* orthorhombic MnTaB3 [Cmcm], double counting: fixed, kelvin: 600: PBEsol+DMFT at 600 K with a fixed double counting magnetic-ion character at the poorer band edge in DMFT, set to 0 if gapless or if a wide band determines the gap 0.0 %
* thortveitite-type Mn2P2O7 [C2/m], double counting: following, kelvin: 600: PBEsol+DMFT at 600 K magnetic-ion character at the poorer band edge in DMFT, set to 0 if gapless or if a wide band determines the gap 0.0 %, DMFT lasting moment m averaged over the Mn sites 4.9 μB
* orthorhombic PtPdCo5V [Amm2], double counting: fixed, kelvin: 600: PBEsol+DMFT at 600 K with a fixed double counting magnetic-ion character at the poorer band edge in DMFT, set to 0 if gapless or if a wide band determines the gap 0.0 %
* SrTcO3 [Pm-3m], j: 0.2, double counting: following, kelvin: 600: PBEsol+DMFT at 600 K with J = 0.2 eV magnetic-ion character at the poorer band edge in DMFT, set to 0 if gapless or if a wide band determines the gap 0.0 %
* orthorhombic AlFeMnB2 [Cmcm], double counting: fixed, kelvin: 600: PBEsol+DMFT at 600 K with a fixed double counting magnetic-ion character at the poorer band edge in DMFT, set to 0 if gapless or if a wide band determines the gap 0.0 %
* NbCo2Au [Fm-3m], double counting: fixed, kelvin: 600: PBEsol+DMFT at 600 K with a fixed double counting magnetic-ion character at the poorer band edge in DMFT, set to 0 if gapless or if a wide band determines the gap 0.0 %
* tetragonal CoSe, double counting: fixed, kelvin: 600: PBEsol+DMFT at 600 K with a fixed double counting magnetic-ion character at the poorer band edge in DMFT, set to 0 if gapless or if a wide band determines the gap 0.0 %, DMFT lasting moment m averaged over the Co sites 0.5 μB
* orthorhombic GaFe2CrGe2 [Cmmm], double counting: fixed, kelvin: 600: PBEsol+DMFT at 600 K with a fixed double counting magnetic-ion character at the poorer band edge in DMFT, set to 0 if gapless or if a wide band determines the gap 0.0 %
* rhombohedral Mn2K3O8 [R-3m]: PBEsol+DMFT at 600 K magnetic-ion character at the poorer band edge in DMFT, set to 0 if gapless or if a wide band determines the gap 0.0 %
* monoclinic Fe2OF4·4H2O [C2/m], double counting: following, kelvin: 600: PBEsol+DMFT at 600 K magnetic-ion character at the poorer band edge in DMFT, set to 0 if gapless or if a wide band determines the gap 34 %
* cubic MoSrO3, j: 0.25, double counting: following, kelvin: 600: PBEsol+DMFT at 600 K with J = 0.25 eV magnetic-ion character at the poorer band edge in DMFT, set to 0 if gapless or if a wide band determines the gap 0.0 %
* tetragonal Cr8Fe3S16 [P-4m2], double counting: fixed, kelvin: 300: PBEsol+DMFT at 300 K with a fixed double counting magnetic-ion character at the poorer band edge in DMFT, set to 0 if gapless or if a wide band determines the gap 0.0 %
* clinopyroxene MnCaSi2O6, double counting: following, kelvin: 600: PBEsol+DMFT at 600 K magnetic-ion character at the poorer band edge in DMFT, set to 0 if gapless or if a wide band determines the gap 0.0 %, DMFT lasting moment m averaged over the Mn sites 4.9 μB
* cubic IrMn3C [Pm-3m], double counting: fixed, kelvin: 600: PBEsol+DMFT at 600 K with a fixed double counting magnetic-ion character at the poorer band edge in DMFT, set to 0 if gapless or if a wide band determines the gap 0.0 %
* hexagonal Ni8LaCaC2 [P6/mmm]: PBEsol+DMFT at 600 K with a fixed double counting magnetic-ion character at the poorer band edge in DMFT, set to 0 if gapless or if a wide band determines the gap 0.0 %
* cubic GaRh4Co3 [Im-3m], double counting: fixed, kelvin: 600: PBEsol+DMFT at 600 K with a fixed double counting magnetic-ion character at the poorer band edge in DMFT, set to 0 if gapless or if a wide band determines the gap 0.0 %, DMFT lasting moment m averaged over the Co sites 1.7 μB
* infinite-layer CuCaO2, u: 12.0, double counting: following, kelvin: 600: PBEsol+DMFT at 600 K with U = 12 eV magnetic-ion character at the poorer band edge in DMFT, set to 0 if gapless or if a wide band determines the gap 0.0 %
* orthorhombic InFeMgS4 [Imma], double counting: fixed, kelvin: 600: PBEsol+DMFT at 600 K with a fixed double counting magnetic-ion character at the poorer band edge in DMFT, set to 0 if gapless or if a wide band determines the gap 0.0 %
* cubic SnNi16Co6Y6 [Fm-3m], double counting: fixed, kelvin: 600: PBEsol+DMFT at 600 K with a fixed double counting magnetic-ion character at the poorer band edge in DMFT, set to 0 if gapless or if a wide band determines the gap 0.0 %
* tetragonal RuCrSbO6 [P42nm], double counting: following, kelvin: 1200: PBEsol+DMFT at 1200 K magnetic-ion character at the poorer band edge in DMFT, set to 0 if gapless or if a wide band determines the gap 77 %
* MnFePt2 [Pmmm], double counting: fixed, kelvin: 600: PBEsol+DMFT at 600 K with a fixed double counting magnetic-ion character at the poorer band edge in DMFT, set to 0 if gapless or if a wide band determines the gap 0.0 %
* rhombohedral NiLaO3 [R-3c], j: 0.5, double counting: following, kelvin: 600: PBEsol+DMFT at 600 K with J = 0.5 eV magnetic-ion character at the poorer band edge in DMFT, set to 0 if gapless or if a wide band determines the gap 0.0 %
* tetragonal Co2BaGe2 [I4/mmm], double counting: fixed, kelvin: 600: PBEsol+DMFT at 600 K with a fixed double counting magnetic-ion character at the poorer band edge in DMFT, set to 0 if gapless or if a wide band determines the gap 0.0 %
* NbO [Pm-3m], double counting: following, kelvin: 600: PBEsol+DMFT at 600 K magnetic-ion character at the poorer band edge in DMFT, set to 0 if gapless or if a wide band determines the gap 0.0 %
* Heusler AlTiCo2 [Fm-3m], double counting: fixed, kelvin: 600: PBEsol+DMFT at 600 K with a fixed double counting magnetic-ion character at the poorer band edge in DMFT, set to 0 if gapless or if a wide band determines the gap 0.0 %
* monoclinic FeO2H2F [C2], double counting: following, kelvin: 600: PBEsol+DMFT at 600 K magnetic-ion character at the poorer band edge in DMFT, set to 0 if gapless or if a wide band determines the gap 42 %
* tetragonal Mn3Ta3C [I41md], double counting: fixed, kelvin: 600: PBEsol+DMFT at 600 K with a fixed double counting magnetic-ion character at the poorer band edge in DMFT, set to 0 if gapless or if a wide band determines the gap 0.0 %
* Li2AlCrO4 [R-3m], double counting: following, kelvin: 600: PBEsol+DMFT at 600 K magnetic-ion character at the poorer band edge in DMFT, set to 0 if gapless or if a wide band determines the gap 80 %
* tetragonal Fe2YSi2 [I4/mmm], double counting: fixed, kelvin: 600: PBEsol+DMFT at 600 K with a fixed double counting magnetic-ion character at the poorer band edge in DMFT, set to 0 if gapless or if a wide band determines the gap 0.0 %
* double perovskite CrCa2SbO6: PBEsol+DMFT at 600 K magnetic-ion character at the poorer band edge in DMFT, set to 0 if gapless or if a wide band determines the gap 61 %, DMFT lasting moment m averaged over the Cr sites 2.9 μB
* rhombohedral CrCsSe2 [R-3m], double counting: following, kelvin: 600: PBEsol+DMFT at 600 K magnetic-ion character at the poorer band edge in DMFT, set to 0 if gapless or if a wide band determines the gap 44 %, DMFT lasting moment m averaged over the Cr sites 3.3 μB
* MnPdGa4 [P42/mmc], double counting: fixed, kelvin: 600: PBEsol+DMFT at 600 K with a fixed double counting magnetic-ion character at the poorer band edge in DMFT, set to 0 if gapless or if a wide band determines the gap 0.0 %